Simulation summary

Within HSE06 ΔSCF on r2SCAN+rVV10 geometries, a C atom (bonded to 2 H and 2 C; one of 2 alike) of intact adsorbed trimethyl(pyrrolidino)silane on Al2O3 (amorphous, 7.2 surface OH per nm²) (coverage 0.90 per nm²) (remark: not checked against measurements; one small patch, and a learned potential made the glass; the surface is metastable, as it has a lower form; a bond of the surface opens) is found to have a core-level C 1s binding-energy shift (relative to C bonded to 2 H and 2 C in gaseous SiMe3(NC4H8)) of 0.25 eV.
Within TASK on r2SCAN geometries, In2O3 (Ia-3) with W on 3.12% of the In sites (9.5×10²⁰ cm⁻³) (periodic array of neutral dopants, site beside 6 O, at the undoped r2SCAN lattice, site symmetry 2, no spin-orbit coupling) (remark: not checked against measurements; another form is close in energy, and other methods may prefer it) is found to have a mean energy of the second-lowest majority-spin W d level in the conduction band (above the valence band edge) of 4.44 eV, a bottom of the second-lowest majority-spin W d level in the conduction band (above the valence band edge) of 4.32 eV, a top of the second-lowest majority-spin W d level in the conduction band (above the valence band edge) of 4.58 eV, a filling of the second-lowest majority-spin W d level in the conduction band of 0.0 % and a share on W of the second-lowest majority-spin W d level in the conduction band of 57 %.
Within optB88-vdW//rev-vdW-DF2, C2H5/Mo3Si(110) (Si-terminated) (remark: the same calculation in rev-vdW-DF2 missed its lab check) is found to have a formation energy referenced to gas-phase CH4 and H2 of 0.72 eV.
Within ωB97M-V/SMD//B3LYP-D4, the aqueous reaction Si(OH)2F-OH + HF (Si-O bond cleavage) (3 further explicit waters, etchant at 1 mol/L, associative path) (remark: this method missed its lab check) is found to have a Gibbs energy of activation at 25 °C taken as the largest increase from the reactants or any preceding minimum of 39.7 kJ/mol, a lg(k/s⁻¹) per bond from Eyring theory at 25 °C and c(etchant) = 1 mol/L of 5.8 and a per-bond log_10(k_TST/L mol⁻¹ s⁻¹) at 25 °C in the dilute limit of 5.8.
the Si-terminated fluorite NiSi2(111) / one sheet of graphene / Si-terminated fluorite NiSi2(111) junction (listed from the bottom up, matched at 3:7:3 surface cells, strained by up to 0.7%, each crystal's close-packed rows turned from the last one's by 11° then 11°, the two leads aligned, taking the sheet's zigzag rows) was studied in r2SCAN + Landauer transport (remark: this method missed its lab check on sharp joins of pure metals; an idealized interface; tunneling, so only an order of magnitude), where its ASR (area-specific resistance) equals 230 fΩ m², its electron reflection coefficient R (mean) equals 99.3 % and its Landauer conductance divided by cross-sectional area equals 0.004320 ×10¹⁵ S/m².
Within r2SCAN ΔSCF, a defect pair of Si incorporated on the Hf sublattice and C incorporated on the O sublattice in m-HfO2 (charge +2, on the O site with 3 Hf at 2.04 to 2.14 Å, atom: C with 2 O at 1.44 to 1.48 Å, 1 Si at 1.84 Å and 1 Hf at 2.41 Å, part of the defect) (remark: such values missed their lab check) is found to have a C 1s core-level binding energy shift relative to interstitial C in charge state +4 of -6.32 eV, a C 1s initial-state CLS vs. C_i (q = +4) of -5.47 eV and a final-state contribution to the C 1s core-level shift relative to interstitial C in charge state +4 of -0.85 eV.
Within transition-state theory on optB88-vdW//r2SCAN+rVV10, the reaction MoCl5 → MoCl4* + Cl* at a full inhibitor layer of bis(dimethylamino)dimethylsilane (bound by SiMe2(NMe2)2 + H* → SiC4H12N* + C2H7N; 2.3 per nm²) on hydroxylated m-ZrO2(-111) with 4.5 bridging OH/nm² (1.33 nm² cell, gas at 10 Pa) (remark: not checked against measurements; from a constrained structure, not a true saddle; the final products' energy is unknown; the reference layer relaxed to a lower form; with estimated vibrations) is found to have a log₁₀ of the net reaction rate per surface site (s⁻¹) at 250 °C, side reactions ignored of -33.8, a log₁₀ of the net reaction rate per surface site (s⁻¹) at 400 °C, side reactions ignored of -26.4 and a log₁₀ of the net reaction rate per surface site (s⁻¹) at 550 °C, side reactions ignored of -21.6.
Si–Si bond rupture in aqueous medium with HF2⁻ as the etching species (silicon represented by the cluster Si(OH)F2–SiH3) (3 further explicit waters, etchant at 1 mol/L, associative path) was studied in ωB97M-V/C-PCM//B3LYP-D4 (remark: this method missed its lab check; in ωB97M-V/SMD it lies below a neighboring minimum, so is no barrier from that side), where its ΔG_TS4 relative to the sum of the isolated reactants (H transfer, T = 25 °C) equals 30.7 kJ/mol and its ΔG(TS5) vs. separated reactants (2 H transfers, 25 °C) equals 29.2 kJ/mol.
Within transition-state theory on HSE06-D3(BJ)//r2SCAN+rVV10, the reaction O-[C5H13O2Si]* + Ru(EtCp)(dmpd) → O-Ru(EtCp)* + [C5H13O2Si]dmpd (Ru(EtCp)(dmpd) = (2,4-dimethylpentadienyl)(ethylcyclopentadienyl)ruthenium) at a full inhibitor layer of trimethoxy(propyl)silane (bound by Si(nPr)(OMe)3 + H* → SiC5H13O2* + CH4O; 2.8 per nm²), less one molecule per cell, on amorphous SiO2 with 4.1 OH per nm² (1.45 nm² cell, gas at 10 Pa) (remark: not checked against measurements; a higher saddle may lie on the way; from a constrained structure, not a true saddle; one patch of a glass that a learned potential made; the slab has a lower form; with estimated vibrations) is found to have a log k (base 10, k in s⁻¹) for the surface reaction from the adsorbed state at 250 °C of -16.8.
Within rev-vdW-DF2//r2SCAN+rVV10, the reaction SiMe3(NHSiMe3) → C6H18NSi2* + H* (by C-H scission; SiMe3(NHSiMe3) = hexamethyldisilazane) on bare (0001) face of ruthenium (1.01 nm² cell) (remark: r2SCAN+rVV10 missed its lab check on barriers) is found to have a reaction barrier from the adsorbed state of 0.42 eV and an apparent activation energy relative to the separated reactants of -0.34 eV.
CH3CH2CH3* on Al/Co-terminated CoAl(110) was studied in optB88-vdW//rev-vdW-DF2 (remark: the same calculation in rev-vdW-DF2 missed its lab check on binding energies), where its adsorption free energy in the harmonic approximation at 200 °C and 10 Pa equals 0.67 eV, its adsorption free energy in the harmonic approximation at 300 °C and 10 Pa equals 0.89 eV and its adsorption free energy in the harmonic approximation at 400 °C and 10 Pa equals 1.11 eV.
Within DFT (r2SCAN), an O atom (bonded to 1 In, 1 Ga and 1 Zn at 1.77 to 2.06 Å) in amorphous In-Ga-Zn oxide (In:Ga:Zn = 1:2:1) (defect-free, quenched sample 4) (remark: such values missed their lab check; a learned potential made the glass) is found to have an electric quadrupole coupling constant C_Q of the O-17 nucleus of 4.33 MHz and an asymmetry parameter η of the electric field gradient tensor of 0.89.